DFT results

| Crystal | Symmetry | System | Theory | Remark | Result |
|---|---|---|---|---|---|
| HfNb7Al2C6 | #156 | Hg-on-Al substitution (next to 6 Al and 6 Nb), 25% Hg | GGA-PBEsol | - | D(E) averaged from about 0.4 eV below to about 0.4 eV above E_F 0.272 states/eV per atom |
| LiSr4B3N6 | #229 | neutral missing Sr atom, 28-atom cell, from the pure elements | TM | doubtful: it includes the strain energy of another functional's geometry | defect formation enthalpy ΔH_f 6.54 eV |
| NbW3S6Te2 | #8 | neutral missing S atom (site 4 of 6), 24-atom cell, from the pure elements | DFT-LDA | doubtful: it includes the strain energy of another functional's geometry | defect formation enthalpy ΔH_f 4.11 eV |
| Mg4PtSi2 | R-3m | - | optB88-vdW | doubtful: it includes the strain energy of another functional's geometry | heat of formation -0.35 eV/atom |
| LaNi2O4 | #15 | - | PBEsol+U | - | largest local spin magnetic moment μ_spin 0.538 μB |
| MgZnTe2 | #43 | - | r²SCAN | - | m_e* 0.16 m0 |
| Zr2VAl3 | #166 | neutral missing vanadium atom, 24-atom cell | DFT-LDA | - | D(E) averaged from about 0.4 eV below to about 0.4 eV above E_F 0.900 states/eV per atom |
| Cd6ZnS7 | I-4m2 | neutral S vacancy (site 3 of 4), 28-atom cell, from the pure elements | GGA-PBEsol | - | defect formation enthalpy ΔH_f 2.59 eV |